DFT results

Task: estimate the PBEsol result for GaAg2BaGe (I4mm, tetragonal).
Answer: average DOS within approximately ±0.2 eV of the Fermi level 0.412 states/eV per atom, Hill shear modulus 29.60 GPa, VRH Young's modulus 77.07 GPa, c11 117.5 GPa, c12 20.27 GPa and c13 53.50 GPa

Q: What does PBEsol give for TiAg2In (P2/m)?
A: The average DOS within approximately ±0.2 eV of the Fermi level is 0.644 states/eV per atom, the average electron speed at the Fermi level is 3.495 10⁵ m/s, the directionally averaged bare plasma frequency is 4.110 eV and the product of resistivity and electron mean free path, averaged over directions is 13.21 10⁻¹⁶ Ω m².

Task: estimate the PBEsol result for Ag2CuSbO4 (P1).
Answer: average DOS within approximately ±0.2 eV of the Fermi level 0.276 states/eV per atom

Task: estimate the SCAN+rVV10 result for W2PtPd3 (Pmm2).
Answer: average DOS within approximately ±0.2 eV of the Fermi level 0.515 states/eV per atom

Task: estimate the LDA result for NiV4 (C2/m, monoclinic).
Answer: average DOS within approximately ±0.2 eV of the Fermi level 1.118 states/eV per atom

Q: What does TM give for Pt5CdAs (P4/mmm, tetragonal) (in the CdPt5P lattice)?
A: The average DOS within approximately ±0.2 eV of the Fermi level is 0.440 states/eV per atom.

Q: What does HSE06 give for Hf2GaAl (Fm-3m)?
A: The average DOS within approximately ±0.2 eV of the Fermi level is 0.932 states/eV per atom and the average electron speed at the Fermi level is 4.514 10⁵ m/s.

Q: What does PBEsol give for Ge5C (P3m1, trigonal)?
A: The average DOS within approximately ±0.2 eV of the Fermi level is 0.102 states/eV per atom, the directionally averaged bare plasma frequency is 1.594 eV, the intraband plasma energy for polarisation parallel to the basal plane is 1.884 eV, the ωp ∥ c is 0.727 eV, the product of resistivity and electron mean free path, averaged over directions is 104.0 10⁻¹⁶ Ω m² and the product of resistivity and electron mean free path in the ab plane is 77.15 10⁻¹⁶ Ω m².

Q: What does r²SCAN give for HfPt3 (Pm-3m) (on the lattice of TiPt3)?
A: The average DOS within approximately ±0.2 eV of the Fermi level is 0.056 states/eV per atom, the directionally averaged bare plasma frequency is 2.365 eV and the product of resistivity and electron mean free path, averaged over directions is 80.35 10⁻¹⁶ Ω m².

Q: What does r²SCAN give for VSi2 (vanadium disilicide) (Fddd, orthorhombic) (in the TiSi2 lattice)?
A: The average DOS within approximately ±0.2 eV of the Fermi level is 0.520 states/eV per atom.

Q: What does rSCAN give for ZrY3 (Pm-3m, cubic)?
A: The average DOS within approximately ±0.2 eV of the Fermi level is 1.422 states/eV per atom and the average electron speed at the Fermi level is 2.651 10⁵ m/s.

Task: estimate the r²SCAN result for RhMn2Ge (P4/mmm, tetragonal).
Answer: average DOS within approximately ±0.2 eV of the Fermi level 0.454 states/eV per atom, average electron speed at the Fermi level 4.575 10⁵ m/s, spin polarization near the Fermi level -37.85 % and max. atomic spin moment ms 3.845 μ_B

Q: What does rev-vdW-DF2 give for TiWVC3 (P3m1) (-0.5% biaxial strain in the (10-10) plane)?
A: The average DOS within approximately ±0.2 eV of the Fermi level is 0.473 states/eV per atom.

Task: estimate the HSE06 result for ZrNbAl6 (C2/m).
Answer: average DOS within approximately ±0.2 eV of the Fermi level 0.232 states/eV per atom

Task: estimate the PBEsol result for Cd2AgSc (Fm-3m, cubic) ((111) in-plane biaxial strain of -0.8%).
Answer: average DOS within approximately ±0.2 eV of the Fermi level 0.426 states/eV per atom, average electron speed at the Fermi level 5.718 10⁵ m/s, strain energy per atom 1.440 meV/atom and average in-plane stress (tensile positive) -1.563 GPa

Q: What does rVV10 give for GeSc2STe3 (R3m) (-1% biaxial strain in the (0001) plane)?
A: The average DOS within approximately ±0.2 eV of the Fermi level is 0.270 states/eV per atom, the strain energy per atom is 1.655 meV/atom and the average in-plane stress (tensile positive) is -0.991 GPa.

Q: What does HSE06 give for AlCu2 (Fm-3m, cubic) (in the Au2Al lattice)?
A: The average DOS within approximately ±0.2 eV of the Fermi level is 0.400 states/eV per atom and the average electron speed at the Fermi level is 11.57 10⁵ m/s.

Task: estimate the rVV10 result for 1T-platinum ditelluride.
Answer: average DOS within approximately ±0.2 eV of the Fermi level 0.461 states/eV per atom

Q: What does OFR2 give for AlW (P4/nmm, tetragonal)?
A: The average DOS within approximately ±0.2 eV of the Fermi level is 0.453 states/eV per atom and the average electron speed at the Fermi level is 4.709 10⁵ m/s.

Q: What does PBEsol give for AlZn2YMg (I-4m2, tetragonal)?
A: The average DOS within approximately ±0.2 eV of the Fermi level is 0.464 states/eV per atom, the Hill shear modulus is 39.39 GPa, the VRH Young's modulus is 100.2 GPa, the c11 is 111.0 GPa, the c12 is 50.94 GPa and the c13 is 55.03 GPa.

Task: estimate the r²SCAN result for FeVSb (P63/mmc, hexagonal) (uniaxial strain ∥ [1-100]: +3%) (remark: doubtful: the cells may be in different spin or electronic states, so their differences needn't come from the stated change).
Answer: average DOS within approximately ±0.2 eV of the Fermi level 0.748 states/eV per atom, spin polarization near the Fermi level 18.60 % and max. atomic spin moment ms 2.281 μ_B

Q: What does r²SCAN give for ordered PtGe0.5Si0.5 (Fm-3m, cubic) (in the Ru2GeSi lattice)?
A: The average DOS within approximately ±0.2 eV of the Fermi level is 0.277 states/eV per atom and the average electron speed at the Fermi level is 10.75 10⁵ m/s.

Q: What does HSE06 give for Pd2B (Pnnm) (-3.6% biaxial strain in the (100) plane, other dimensions held)?
A: The average DOS within approximately ±0.2 eV of the Fermi level is 0.187 states/eV per atom, the strain energy per atom is 44.78 meV/atom and the average in-plane stress (tensile positive) is -17.51 GPa.

Task: estimate the LDA result for Ru2SrGeAs (I4mm, tetragonal) ((001) biaxial strain, ε∥ = +3%, ε⊥ = 0).
Answer: average DOS within approximately ±0.2 eV of the Fermi level 0.471 states/eV per atom, strain energy per atom 29.30 meV/atom and average in-plane stress (tensile positive) 8.207 GPa